First-principles data

Q: What does PBEsol on HSE06 geometries give for Au on Al's site in α-Al2O3 (R-3c) (charge 0, spin 1, about C3 symmetry, nucleus: Al with 6 O at 1.84 to 1.97 Å, 2.85 Å from the atom with the most spin, mean of 3 alike)?
A: The ²⁷Al C<sub>Q</sub> is -1.98 MHz and the integrated spin magnetization in the atom's Voronoi volume is -0.002 electrons.

Task: estimate the r²SCAN on HSE06 geometries result for the oxygen-magnesium pair (ON–MgAl) in aluminum nitride (charge +1, spin 1/2, about Cs symmetry, nucleus: Al with 4 N at 1.89 Å, 2.89 Å from the atom with the most spin).
Answer: ²⁷Al C<sub>Q</sub> 1.15 MHz and integrated spin magnetization in the atom's Voronoi volume -0.004 electrons